Calculated properties

HfZrRh6 (P4/mmm), at the lattice parameters of HfNbRh6; GGA-PBEsol; phonon-limited resistivity at 300 K: 10.4 μΩ cm
HfZr3 (Pmm2); r²SCAN; phonon-limited resistivity at 300 K: 40.9 μΩ cm
TaW2Mo2C5 (P3m1); r²SCAN; phonon-limited resistivity at 300 K: 24.0 μΩ cm
ZrIr2Ga (P4/mmm); GGA-PBEsol; phonon-limited resistivity at 300 K: 11.1 μΩ cm